orthorhombic Sr(VO)2(PO4)2 (Fdd2, orthorhombic) by r2SCAN+U -> Sr RMS displacement per axis at 0 K 0.041 Å, V RMS displacement per axis at 0 K 0.038 Å, P RMS displacement per axis at 0 K 0.038 Å, O RMS displacement per axis at 0 K 0.056 Å